DFT results

Formula, System, Method, Remark, Result
transition state of nitrogen in-diffusion at the aluminum-terminated Al₃Ti(110) surface, "end states: most stable surface site and most stable subsurface site down to 2.15 Å, moving atom: the most weakly adsorbed of 7 N per cell (10.0 nm⁻²), others remain adsorbed", rev-vdW-DF2, "the layer reconstructs the surface, and other reconstructions may be lower; the highest saddle may be that of a move along the surface; the saddle leads to a state with a displaced host atom", magnitude of the largest host-atom displacement from all N in the simulation cell 2.90 Å; host-lattice strain energy per cell due to all N atoms 5.65 eV
carbon atom adsorbed on the (111) surface of molybdenum, "carbon coverage of 1.9 nm⁻², most stable position", rev-vdW-DF2, -, max. host atom displacement 0.24 Å; energy penalty for host lattice deformation 0.53 eV
phosphorus atom adsorbed on the (0001) surface of titanium, "phosphorus coverage of 1.9 nm⁻², most stable position", rev-vdW-DF2, "magnetic, but relaxed without spin", max. host atom displacement 0.34 Å; energy penalty for host lattice deformation 0.37 eV
transition state for diffusion of S into the Al-terminated γ-TiAl(110) surface, "indices of the four-atom cell, 1.5 S atoms/nm², between its most stable site up to 2.15 Å deep and that 2.15 to 5 Å deep", rev-vdW-DF2, -, max. host atom displacement 0.85 Å; energy penalty for host lattice deformation 2.96 eV